Simulation summary

* Si vacancy near the SiO2/4H-SiC(11-20) interface, 3.8 Å inside the 4H-SiC as measured from interface 1, site with 4 bonds to C: HISS (remark: one site in one model; a metastable level in HSE06; the defect moves or rebonds away from this site; the same calculation in HSE06 missed its lab check) Et − Ev (+1/-1), 4H-SiC 2.25 eV